Calculations on AlMn4Nb in F-43m with MS-B86bl yield a net magnetization of 0.53 μB per atom.
With DFT-LDA, we obtain for diruthenium trioxide in C2/c (on the lattice of Nb2O3) an electronic DOS in a window of about ±0.2 eV centered on the Fermi energy of 0.701 states/eV per atom.